DFT results

According to optB88-vdW, Bi2K2Na2Zn (R-3m, #166) has a theoretical band gap of 0.32 eV.

According to r2SCAN-L, Ge$_{13}$C$_{3}$ (R3m, rhombohedral) has a theoretical band gap of 0.00 eV.